First-principles data

Formula	Space group	Case	Theory	Remark	Defect formation energy [eV]
SnPb2CaTe4	P2/m	neutral missing Te atom (next to 1 Ca, 3 Pb and 2 Sn), 32-atom host supercell, chemical potentials taken from the elemental phases	r2SCAN+rVV10	doubtful: it includes the strain energy of another functional's geometry	2.62
AlZr3CN	P-3m1	neutral missing C atom, 36-atom host supercell, chemical potentials taken from the elemental phases	N12	doubtful: it includes the strain energy of another functional's geometry	2.24
Al2Ga3Sc3N8	Cmm2	neutral missing Ga atom (site 2 of 2), 32-atom host supercell, chemical potentials taken from the elemental phases	DFT (PBEsol)	doubtful: the cell isn't fully relaxed	7.37
Ni7CoGe4	Pm	neutral missing Ni atom (site 5 of 7), 24-atom host supercell, chemical potentials taken from the elemental phases	r2SCAN+rVV10	-	0.65
Pt2YGe2	P4/nmm	neutral C interstitial defect, 30-atom host supercell, chemical potentials taken from the elemental phases	vdW-DF3-opt2	doubtful: it includes the strain energy of another functional's geometry	2.53
Nb3ZrMg4N8	R-3m	neutral missing Nb atom, 32-atom host supercell, chemical potentials taken from the elemental phases	r2SCAN+SOC	doubtful: it includes the strain energy of another functional's geometry	4.56
SnGe2SiO8	P2/m	neutral O vacancy (next to 2 Ge and 1 Sn), 48-atom cell, from the pure elements	DFT (PBEsol)	-	4.02
Ni6PtCo2Fe3	Pmm2	neutral antisite Ni on the Fe sublattice (next to 2 Co and 10 Ni), 48-atom host supercell, chemical potentials taken from the elemental phases	r2SCAN+rVV10	doubtful: it includes the strain energy of another functional's geometry	0.77
NiPtCo2Fe4	P4/mmm	neutral H interstitial defect, 32-atom host supercell, chemical potentials taken from the elemental phases	MACE-MPA-0 (machine-learned potential)	-	0.12
Al4PdIr3La2	P-4m2	neutral Al self-interstitial, 40-atom host supercell, chemical potentials taken from the elemental phases	r2SCAN+SOC	doubtful: it includes the strain energy of another functional's geometry	2.31
MoTa3	Immm	neutral missing Ta atom (site 2 of 2), 36-atom supercell, Ta-rich conditions	MACE-MPA-0 (machine-learned potential)	-	3.17
Mo7Ni	Im-3m	neutral Mo vacancy (next to 8 Mo), 32-atom cell, Mo-rich	TM	doubtful: it includes the strain energy of another functional's geometry	3.19